Calculated properties

We ran r²SCAN+rVV10 on Pb<sub>2</sub>ThSe<sub>4</sub> (I-42d, #122) and found that its static dielectric constant is 98.2.

When Dion–Jacobson layered perovskite CsBiNb₂O₇ is calculated with HSE06, of the electrons alone, at long wavelengths, the refractive index anisotropy (Δn) is 0.145 and the index of refraction (n) is 2.042.

When SiAsBr (P2<sub>1</sub>/m, #11) is calculated with rev-vdW-DF2, the atomic volume is 27.8 Å^3/atom.

When Mg<sub>2</sub>BeP<sub>2</sub> (P3m1, #156) is calculated with HSE06 hybrid DFT, the calculated band gap is 1.43 eV.

We ran r²SCAN+rVV10, for the best-conducting or the mean polarisation on LiTlSb2 (P4/mmm) and found that its energy of the lowest-lying plasmon mode for the most conducting or the mean polarization is 12.01 eV.

When Ra<sub>3</sub>Ba<sub>2</sub>Ge<sub>3</sub> (I-42m, #121) is calculated with r2SCAN meta-GGA, the E<sub>form</sub> is -0.53 eV atom⁻¹.

When NaZnP (P6<sub>3</sub>/mmc, #194) is calculated with rev-vdW-DF2, the E<sub>form</sub> is -0.44 eV atom⁻¹.

We ran r2SCAN meta-GGA on Li3Sc(BO3)2 (P1) (remark: without LO-TO splitting) and found that its highest phonon wavenumber at q = 0 (without LO–TO splitting) is 1256 cm⁻¹.